LDA run on TiAu2 (space group I4/mmm) finished: mean density of states in a window of roughly ±0.4 eV centred on EF = 0.801 states/eV per atom, largest local magnetic moment (spin contribution) = 0.000 μ_B
PBEsol run on Mg3Y4Ir (space group P4/mmm, No. 123) finished: mean density of states in a window of roughly ±0.4 eV centred on EF = 0.832 states/eV per atom
r2SCAN+SOC run on Sr2SnSb2 (space group P4/mbm, No. 127) (remark: doubtful) finished: mean density of states in a window of roughly ±0.2 eV centred on EF = 0.559 states/eV per atom
PBEsol run on V2CoPd (space group P4/mmm, No. 123) finished: lowest zone-center optical phonon frequency (negative if imaginary) = 116.7 cm-1
SevenNet-l3i5 (machine-learned potential) run on Ta5W2VC8 (space group Cm, No. 8), neutral point defect Vac_{W} (site 1 of 2), 48-atom host supercell, chemical potentials taken from the elemental phases finished: ΔEf = 1.98 eV
r2SCAN run on Fe3Co2PtNi6 (space group Pm, No. 6) finished: E_form = -0.09 eV atom⁻¹
PBEsol run on monoclinic Ag2CO3, point defect Pt_{Ag}, 1 out of 12 finished: net μ_spin per cell = 0.998 μ_B, largest local magnetic moment (spin contribution) = 0.289 μ_B
r2SCAN run on Sr2AgGa (space group Amm2, No. 38) finished: lattice constant a = 4.710 angstrom, lattice constant b = 4.696 angstrom, lattice parameter c = 11.44 angstrom, crystallographic density Dx = 4.631 g/cm3, ⟨dNN⟩ = 2.979 angstrom, min. internuclear distance = 2.684 angstrom